Compound, Case, Functional, Remark, ΔBE(Ru 3d5/2) vs. the substrate peak [eV], "Ru 3d5/2 XPS shift due to initial-state effects, measured from the substrate's own peak [eV]", Ru 3d5/2 core-level shift from the substrate line (final-state part only) [eV]
bare RuAl (110) substrate, "surface Ru atom (bonded to 6 Al and 4 Ru, and to O of the adsorbate; 0.1 Å above the adsorbate-free surface's top heavy atom) beside intact adsorbed MoOCl4, coverage 1.00 per nm²", r²SCAN ΔSCF on r²SCAN+rVV10 geometries, "its lab check passed, but had no case like this; at best metastable, as a reacted form is lower", 0.31, 0.42, -0.11